Computed values

formula & case & method & remark & result \\
\hline
homogeneous gas reaction in which MoOCl$_{4}$ and SiH$_{2}$I$_{2}$ swap ligands to yield MoOCl$_{3}$I and SiH$_{2}$ClI & - & ωB97M-V//ωB97X-D3(BJ) & - & Eckart κ(T) for the highest transition state at T = 100 °C 1; Eckart κ(T) for the highest transition state at T = 200 °C 1; Eckart κ(T) for the highest transition state at T = 300 °C 1; Eckart κ(T) for the highest transition state at T = 400 °C 1 \\
reaction Ni(NH$_{3}$)⁺(g) → Ni⁺(g) + NH$_{3}$(g) & - & ωB97M-V//ωB97X-D3(BJ) & not checked against measurements & dissociation energy D_0 2.57 eV \\
GaN in the B4 (wurtzite) structure & stress-free, uniform polarization reversal through the layered hexagonal structure & DFT (LDA) & - & spontaneous polarization P$_{s}$ (half the switched charge along c) 136.6 μC cm⁻² \\
c-CH$_{2}$CH$_{2}$CH$_{2}$CH$_{2}$CHCH/Mo(321) & - & rev-vdW-DF2 & - & ZPE change on adsorption -0.08 eV; Bader charge on the adsorbate (net) -0.65 e; change in work function due to adsorption of one adsorbate per 1.11 nm² -0.67 eV; highest-frequency harmonic mode of the adsorbate 2985 1/cm \\
clean (111) facet of Pt & tetrakis(dimethylamido)hafnium adsorbed on a full inhibitor layer of 3-hexyne (bound by hexyne → C6H9* + ½ H2; 3.0 per nm²), less one molecule per cell,, supercell area of 1.67 nm² & rev-vdW-DF2//r2SCAN+rVV10 & not checked against measurements & adsorption energy for molecular (undissociated) adsorption, negative if favorable -0.90 eV \\
Sb-for-Si substitution at the (114)[1-10] symmetric tilt grain boundary in MoSi$_{2}$ with the C11b structure & solute on the Si site 0.7 Å away from the interface plane, boundary area of 0.81 nm² per solute atom & DFT (r2SCAN) & not checked against measurements & energy of the segregated solute minus that of the solute on a substitutional site in bulk MoSi$_{2}$ -0.01 eV \\
a-In-Zn-O (cation ratio In:Zn = 1:3) & O atom (bonded to 1 In and 3 Zn at 1.93 to 2.26 Å), sample 3, generated by quenching, no defect introduced & r2SCAN with semicore states & such values missed their lab check; a learned potential made the glass & ¹⁷O quadrupolar coupling constant C_Q -2.20 MHz \\
Si(OEt)4 adsorbed on hydroxylated hexagonal La2O3(0001), with 10.0 OH per nm² & coverage 0.83 × 10¹⁴ cm⁻², molecular state & HSE06-D3//r2SCAN+rVV10 & not checked against measurements; one of several forms of this termination; the surface is metastable, as it has a lower form & energy of adsorption, negative when adsorption is favorable -1.84 eV \\